Simulation summary

## Ba6SiGeO10 [I-42m]
PBE results
CBM effective mass: 0.54 m0